Computed values

* adsorbed Mg monomer at a type-B step (triangular microfacet) on Rh(111): PBEsol nearest-neighbour distance to Rh at the foot of the step 2.65 Å, Bader charge at the step's foot 1.36 e, magnitude of the Hirshfeld spin moment at the step's foot 0.00 Bohr magnetons